Calculated properties

Compound & Symmetry & System & Functional & Remark & Result \\
\hline
chalcopyrite Ga0.5Al0.5As & - & antisite As on the Ga sublattice, at the defect's most favorable μ limit & r²SCAN with HSE06 band edges & further charges may be stable & E_f(q = +2, EF = E_VBM) 0.17 eV; E_f(q = +1, EF = E_VBM) 0.58 eV; E_f(q = 0, EF = E_VBM) 1.45 eV \\
FeTaTe3 & P21/m & - & r²SCAN+rVV10 & - & theoretical band-gap energy 0.1 eV \\
Ba2TiSi2O8 & P4bm & O vacancy, site 2a at 0 0 0.78, in the growth that favours it most & r²SCAN with HSE06 band edges & further charges may be stable & E_form (EF at midgap) -1.67 eV \\
ordered Hf0.5Zr0.5O2 & Pc & H–vacancy defect pair (H(i)–V(O)), compositionally ordered alloy & HSE & - & metastable charge-state transition level (3+/2+) referenced to the VBM 3.73 eV; metastable charge-state transition level (3+/2+) under the CBM 1.85 eV \\
KCu4AsS4 & P21 & Se incorporated on the As sublattice & HSE & - & charge-state transition level (+/-) referenced to the VBM 0.77 eV; charge-state transition level (+/-) under the CBM 1.47 eV; charge-state transition level (-/3-) referenced to the VBM 1.87 eV; charge-state transition level (-/3-) under the CBM 0.37 eV \\
(10-11) Pd3Se2 surface & R32 & PdSe termination above Pd & r²SCAN & - & γ_surf 0.6 J m⁻² \\
(105) YBi2Cu2O4Se2 surface & I4/mmm & O termination above Cu, O and Se & r²SCAN & - & γ_surf 0.5 J m⁻² \\
MgTe2O5 & Pbcn & N on O's site, site 4c at 0 0.44 0.25, in the growth that favours it most & r²SCAN with HSE06 band edges & further charges may be stable & E_form (EF at midgap) 2.42 eV \\
TlAg2IrBr8 & P2/m & - & r²SCAN+rVV10 & - & E_exf 15.1 meV/Å²; exfoliation energy E_exf 70 meV per atom; single-layer ionization energy (IE) 5.86 eV; electron affinity of the monolayer 5.32 eV \\
Ca2CuSi & R3m & - & r²SCAN+rVV10 & - & nearest-neighbour bond length d(Cu–Si) 2.36 Å; nearest-neighbour bond length d(Ca–Cu) 3.05 Å; nearest-neighbour bond length d(Ca–Si) 3.05 Å \\
VO(PO4) (vanadyl phosphate) & P4/n & neutral P vacancy, at the P-rich extreme & r²SCAN+rVV10 & - & defect formation enthalpy ΔHf 12.3 eV \\
(011) Na2ZrGe2O7 surface & P-1 & O termination above Zr & r²SCAN & - & theoretical surface bandgap Eg 3.51 eV \\